DFT results

Formula & Symmetry & Case & Functional & Remark & Result \\
\hline
titanium aluminide & #123 & suspended (111)-oriented film, 1.85 nm in thickness,, orientation relative to the four-atom cell axes, thickness of 8 atomic planes & r2SCAN & not checked against measurements; magnetic here, unlike the bulk, perhaps spuriously & energy ΔE above the bulk crystalline phase (T = 0 K) 0.182 eV atom⁻¹; effective surface energy γ_eff at 0 K (excess energy per nominal area) 1.68 J m⁻² \\
Cu₂Al₃ & #164 & suspended (101̄0)-oriented film, 0.43 nm in thickness,, 4-layer slab, Al-terminated on both sides & RPBE on rescaled r2SCAN geometries & not checked against measurements & energy per atom relative to the bulk crystal at 0 K (excess atoms referenced to Al metal) 0.475 eV atom⁻¹; 0 K surface excess energy per nominal area with a metallic Al reservoir for off-stoichiometric atoms 1.07 J m⁻² \\